Simulation summary

Compound  Symmetry  Case  Functional  Remark  Result
amorphous InGaZnO_x (In/Ga/Zn molar ratio 1/4/1)  -  O atom (bonded to 1 In and 2 Ga; 3.11 Å from the defect) at an O vacancy holding one H (charge -1; as H on metal; the missing O was bonded to 1 In and 2 Ga; nearest metals Ga at 1.7 Å, In at 1.8 Å, Ga at 2.3 Å, Ga at 3.2 Å and Ga at 3.3 Å)  LAK on r2SCAN geometries  such values missed their lab check; a learned potential made the glass; metals trap two of the electrons, and in HSE06 such forms are almost never as stable as charge +1  NQCC C_Q for ¹⁷O 3.75 MHz
alpha-molybdenum ditelluride  -  interstitial Si (Si<sub>i</sub>)  r2SCAN+rVV10  a lower state may be missing; the spin is unsure  no. of unpaired electrons for defect charge +1 1; no. of unpaired electrons for defect charge 0 0.0; μ_Si in the PAW sphere at defect charge state q = +1 0.00 μ_B
the reaction 5/2 Zn(C2H5)2(g) + RuF5(g) → Ru(s) + 5/2 ZnF2(g) + 5/2 C2H4(g) + 5/2 C2H6(g)  -  -  ωB97M-V with measured sublimation enthalpies  this method missed its lab check  ΔH<sub>rxn</sub>(298 K) -6.78 eV
a shorted capacitor of polar (Pca21) Hf0.5Zr0.5O2 (111) between Ru(0001) electrodes  -  6 cation planes thick, ordered alloy, at -2% biaxial strain, hcp Ru strained to fit the film, abrupt single-domain model, polarization counted from cubic fluorite, planes counted from the interface that the polarization points away from  r2SCAN+rVV10  not checked against measurements  out-of-plane polar shift between the cation and anion sublattices at cation layer 1 0.18 Å; out-of-plane polar shift between the cation and anion sublattices at cation layer 2 0.20 Å; out-of-plane polar shift between the cation and anion sublattices at cation layer 3 0.20 Å; out-of-plane polar shift between the cation and anion sublattices at cation layer 4 0.20 Å; out-of-plane polar shift between the cation and anion sublattices at cation layer 5 0.20 Å; out-of-plane polar shift between the cation and anion sublattices at cation layer 6 0.25 Å
the gas-phase reaction ZrCl3(NiPr2) → ZrHCl3 + iPrN=CMe2  -  -  CCSD(T)//PBE0-D3(BJ)  not checked against measurements; the saddle lies below the separated products  ΔH‡ (298 K), one step 171.0 kJ mol⁻¹
B-Nb2O5  C2/c  interstitial H  DD-RSH-CAM  a lower state may be missing; a further charge may be stable; not checked against measurements  most positive stable charge state 1 e; lowest stable charge state -1 e
removal of AsH<sub>3</sub> from gaseous BCl<sub>2</sub>(AsH<sub>3</sub>) to leave BCl<sub>2</sub>  -  -  ωB97M-V//ωB97X-D3(BJ)  not checked against measurements  bond dissociation energy (BDE) at 0 K 0.38 eV
NiCl2(10-14)  -  reaction Ni* + THF(g) → Ni(THF)* at a top Ni atom (originally bonded to 5 Cl), 1.44 nm² cell  RPBE//r2SCAN+rVV10  not checked against measurements  energy of reaction for ligand uptake -0.14 eV
BHBr<sub>2</sub>/W(110) adsorption system  -  -  rev-vdW-DF2  some starts fell apart, so it may be short-lived  change in zero-point energy upon adsorption 0 eV; net Bader charge of the adsorbate -0.80 e; adsorbate-induced work function change, one adsorbate per 1.14 nm² -0.31 eV; highest-frequency harmonic mode of the adsorbate 1904 1/cm
a-Al<sub>2</sub>O<sub>3</sub> with a surface OH coverage of 7.2 per nm²  -  reaction O-H* + SiMe3Cl → O-SiMe3* + HCl (SiMe3Cl = chlorotrimethylsilane), A = 1.11 nm² per cell  r2SCAN+rVV10  not checked against measurements; one patch of a glass that a learned potential made; other bonds change too; the slab has a lower form  E(adsorbed products) − E(separated reactants) -0.73 eV; ΔE, separated reactants → separated products -0.39 eV; desorption energy of the gaseous by-product 0.35 eV
hydrogenated amorphous silicon carbonitride (SiCN:H) with 39% H (modelled as Si36N22C28H54)  -  one H2 molecule, at one cell's bottleneck, centred 2.11 Å from the nearest atom of the undisturbed glass, closest contact H to H 1.90 Å  PBE0-D3(BJ) on r2SCAN+rVV10 geometries  not checked against measurements; the glass is a bond-switching model; what the saddle joins is unconfirmed; the top is approximate, as no saddle converged  energy barrier for permeation from the gas phase to the highest saddle point on the most favourable path through the glass 0.02 eV; diffusion activation energy E<sub>D</sub> (maximum along the most favourable pathway through the glass, measured from the most stable site) 0.14 eV
reaction AlCpI* → Al(Cp)* + I* on Al/Sc-terminated Al3Sc(111)  -  -  RPBE//rev-vdW-DF2  -  activation barrier relative to the adsorbed reactant 0.14 eV
the gas-phase oxidative addition Rh(MeCp) + H2O → RhH(MeCp)(OH)  -  -  ωB97X-D3(BJ)  -  Hirshfeld charge of Rh in the first reactant 0.23 e; O–H interatomic distance for the bond undergoing reaction in the second reactant 0.96 Å; Mayer bond order of the second reactant's reacting oxygen–hydrogen bond 1.00; Hirshfeld charge on O in the second reactant -0.33 e
solid W(C3H5N)(MeCN)Cl4 (C3H5N has SMILES C=CC[N-2])  -  molecular crystal, space group P21, 2 formula units per primitive cell, an ordered model of a disordered crystal  r2SCAN-D4//rev-vdW-DF2  the same calculation in rev-vdW-DF2 missed its lab check on differences between like compounds; melting and decomposition are ignored; this method overstates metal-organics' vapor pressures, on average over tenfold; a free molecule has an imaginary mode  log10 of the vapor pressure in Pa at 25 °C -4.3; log10 of the vapor pressure in Pa at 125 °C 1.2; log10 of the vapor pressure in Pa at 175 °C 3.1; log10 of the vapor pressure in Pa at 225 °C 4.5; subl. temp. (VP = 1 mmHg) 421 K
gaseous LaI2(OH)  -  name: hydroxodiiodolanthanum  ωB97X-D3(BJ)  -  center-to-ligand La-I separation 2.939 Å; La–O interatomic distance 2.134 Å; angle I-La-I 121 deg; I–La–O angle 118 deg
CH2 adsorbed on Si-terminated HfSi(210) (axes b < c < a)  -  -  rev-vdW-DF2  -  net Bader charge of the adsorbate -1.20 e; adsorbate-induced work function change, one adsorbate per 1.07 nm² -0.19 eV; highest-frequency harmonic mode of the adsorbate 2883 1/cm
melt-quenched amorphous InGaZnO<sub>4</sub> (quench rate 3 K/ps)  -  Zn atom (neighbours O at 1.91, 1.94, 2.07 and 2.11 Å; nearest metal Zn at 2.84 Å; 5.12 Å from the defect) at an O vacancy holding two H (charge +1; as H2; the missing O was bonded to 1 In, 1 Ga and 1 Zn; nearest metals In at 2.1 Å, Zn at 2.4 Å, Zn at 2.9 Å, Ga at 3.0 Å and Ga at 3.2 Å)  LAK on r2SCAN geometries  a learned potential made the glass; it may ionize in a larger cell; this form is never the stable one in HSE06  local s spin magnetization inside the PAW sphere 0.009 electrons; p spin population ρ<sub>p</sub> inside the atom's PAW sphere 0.004 electrons; d contribution to the atomic spin moment inside the PAW sphere -0.001 electrons
4H-silicon carbide  -  Ge-H pair (Ge<sub>Si</sub>–H<sub>i</sub>), 4H polytype, charge 0, spin 1/2, on the quasi-cubic site of Si, about Cs symmetry, nucleus: H with 3 Si at 1.93 to 1.95 Å and 3 C at 2.09 to 2.12 Å, part of the defect and with the most spin  HSE06 hybrid DFT  this charge is never the stable one  isotropic component of the ¹H hyperfine tensor 1062 MHz; electron–nuclear dipolar coupling A<sub>dip</sub> of ¹H (A∥ = A<sub>iso</sub> + 2A_dip) -0.44 MHz; Voronoi spin population of the atom 0.487 electrons; integrated s spin density inside the atomic PAW sphere 0.277 electrons; p contribution to the site's PAW-sphere spin magnetisation 0.002 electrons
one V atom adsorbed on suspended graphene with an SW(55-77) defect  -  at the relaxed adatom position  r2SCAN+rVV10  this method missed its lab check  perpendicular distance from the mid-plane of the sheet 1.67 Å
an isolated pair of neutral H and Cl atoms  -  lowest electronic state found, relative to the separate atoms  scalar-relativistic r2SCAN  not checked against measurements  E<sub>int</sub> at R = 0.25 Å 285.5 eV; E<sub>int</sub> at R = 0.3 Å 202.4 eV; E<sub>int</sub> at R = 0.35 Å 148.0 eV; E<sub>int</sub> at R = 0.4 Å 109.4 eV; E<sub>int</sub> at R = 0.45 Å 80.95 eV; E<sub>int</sub> at R = 0.5 Å 59.57 eV
Al-doped m-HfO<sub>2</sub> (P21/c, 12.5% cation substitution, 3.12% of O sites vacant for charge compensation, dopants filling successive cation planes normal to the polar-phase c axis)  -  Hf<sub>28</sub>Al<sub>4</sub>O<sub>62</sub> supercell, cell shape and volume relaxed to zero stress  DFT (PBEsol)  not checked against measurements  E − E_Pca2_1 -38.2 meV per formula unit
amorphous InGaZnO_x (In/Ga/Zn molar ratio 5/1/3)  -  O atom (bonded to 4 In; 3.57 Å from the defect) at interstitial H (charge +1; as a hydroxyl; nearest metals Zn at 2.3 Å, Zn at 2.6 Å, In at 2.6 Å, In at 2.6 Å and Ga at 2.8 Å)  LAK on r2SCAN geometries  such values missed their lab check; a learned potential made the glass; the sign means little, as η is near 1  NQCC C_Q for ¹⁷O 2.44 MHz
gas-phase reaction Mg(tBu)2 → Mg(tBu) + tBu  -  -  a collision-limit estimate on CCSD(T)//PBE0-D3(BJ)  not checked against measurements  log₁₀ of the upper-bound high-pressure-limit rate coefficient in s⁻¹ at 200 °C -2.2; log₁₀ of the upper-bound high-pressure-limit rate coefficient in s⁻¹ at 300 °C 1.7; log₁₀ of the upper-bound high-pressure-limit rate coefficient in s⁻¹ at 400 °C 4.4
atomic Zn adlayer on Ir(111)  -  in-plane cell area 1.03 nm²  RPBE//rev-vdW-DF2  not checked against measurements; lies above a mixture of thinner and denser layers in rev-vdW-DF2  ΔE<sub>ads</sub> per adsorbate (mean, 3.9 nm^-2, negative = exothermic) -1.30 eV; ΔE<sub>ads</sub> per adsorbate (mean, 5.8 nm^-2, negative = exothermic) -1.36 eV; ΔE<sub>ads</sub> per adsorbate (mean, 7.8 nm^-2, negative = exothermic) -1.36 eV; ΔE<sub>ads</sub> per adsorbate (mean, 9.7 nm^-2, negative = exothermic) -1.39 eV; ΔE<sub>ads</sub> per adsorbate (mean, 11.6 nm^-2, negative = exothermic) -1.39 eV; ΔE<sub>ads</sub> per adsorbate (mean, 13.6 nm^-2, negative = exothermic) -1.42 eV